crystal  system  method  remark  shortest bond length between an Al atom of the adsorbate and an N atom of the surface [Å]
AlMe2(OiPr) adsorbed on TiN(111), with a full layer of NH in the places of the next N  coverage 1.08 × 10¹⁴ cm⁻², molecular state  vdW-DF2  an idealized termination  2.06